crystal, symmetry, system, functional, mean NN distance [angstrom], slab thickness d between the centres of the outermost atoms [angstrom], min. internuclear distance [angstrom]
corundum-type In2O3, -, "(0001) face, film 9.7 angstroms in thickness", r2SCAN, 2.081, 7.532, 1.991
RbLaO2, "R-3m, no. 166", "(11-20) face, film 7.5 angstroms in thickness", PBE, 2.413, 5.926, 2.243
alpha-Ga2O3, "R-3c, no. 167", "(0001) face, film 9.0 angstroms in thickness", r2SCAN, 1.878, 6.947, 1.779
HfTiN, "Cmmm, no. 65", "(010) face, film 11.2 angstroms in thickness", PBEsol, 2.114, 10.33, 2.069
Ti2IrNiSi2, "Pmn2_1, no. 31", "(100) face, film 5.6 angstroms in thickness", r2SCAN, 2.380, 4.208, 2.186
half-Heusler TaFeSb, -, "(110) face, film 10.4 angstroms in thickness", r2SCAN, 2.484, 8.732, 2.404
TaW2, "Fmmm, no. 69", "(010) face, film 11.5 angstroms in thickness", PBE, 2.744, 9.271, 2.699
Li2TiF6, P42/mnm, "(001) surface, 4.5 Å film", PBEsol, 1.877, 2.654, 1.870
ZrNbCN, "R3m, no. 160", "(11-20) face, film 4.8 angstroms in thickness", PBEsol, 2.151, 3.241, 2.089
Si3GeC2, Cc, "(010) surface, 5.1 Å film", PBEsol, 1.939, 4.831, 1.809
YTe, P63/mmc, "(11-20) surface, 6.4 Å film", PBE, 3.010, 4.462, 2.961
chalcopyrite ZnSiP2, I-42d, "(110) surface, 7.6 Å film", r2SCAN, 2.236, 6.429, 2.135